Crystal; Space group; Case; Theory; E_form [eV]
Sc3AgAl3Ge2; P31m; neutral Al-on-Sc antisite, 27-atom cell, from the pure elements; PET-OMAD-S (machine-learned potential); 2.01